DFT results

At the scalar-relativistic r2SCAN level, an isolated pair of neutral Br and Ir atoms (lowest electronic state found, positive if the Ir end is positive) shows a dipole moment with the atoms 1.4 Å apart of 0.16 D, a dipole moment with the atoms 1.5 Å apart of 0.20 D, a dipole moment with the atoms 1.6 Å apart of 0.22 D, a dipole moment with the atoms 1.8 Å apart of 0.38 D, a dipole moment with the atoms 2 Å apart of 0.83 D and a dipole moment with the atoms 2.2 Å apart of 1.94 D.